La6RuPt2Pd (R3), neutral H interstitial, 30-atom cell; HSE06; density of states within about 0.4 eV of the Fermi level 0.637 states/eV per atom
tetragonal Ag2CuSbS4 (I-42m, No. 121), I atom occupying a S lattice site (I_S), 1-in-16 replacement; optPBE-vdW; density of states within about 0.4 eV of the Fermi level 0.342 states/eV per atom
tetragonal MnCoGa2 (P4/mmm, No. 123); PBEsol; density of states within about 0.4 eV of the Fermi level 0.538 states/eV per atom; spin polarisation near the Fermi level -17.21 %; largest spin moment on one atom 2.396 μB
Y4GaTeSe2 (P2/m); r2SCAN+SOC; density of states within about 0.4 eV of the Fermi level 0.351 states/eV per atom